DFT results

Crystal; System; Theory; Remark; Rigid-band electron optical effective mass of the undoped host at equal carrier density [m_0]; Rigid-band unscreened plasma energy of the pristine host at equal electron density [eV]
Sb-doped SiGe (F-43m, 6.25% of Si sites substituted, 1.5×10²¹ cm⁻³); ordered alloy, periodic array of neutral dopants, at the undoped r2SCAN lattice, no spin-orbit coupling; LAK on r2SCAN geometries; the same calculation in HSE06 missed its lab check; 0.406; 2.23